First-principles data

| Compound | System | Method | Remark | Stacking energy relative to AbBcBbA BcCaCcB [meV per unit cell] | Interlayer distance between facing atomic planes [angstrom] |
|---|---|---|---|---|---|
| parallel WSi2N4 bilayer halfway between AbBcBbA BcCaCcB and AbBcBbA CaAbAaC stacking | in-plane lattice strained +4% along both axes, site letters run upward, cations lowercase and anions uppercase | rev-vdW-DF2 | not checked against measurements | 16.21 | 3.076 |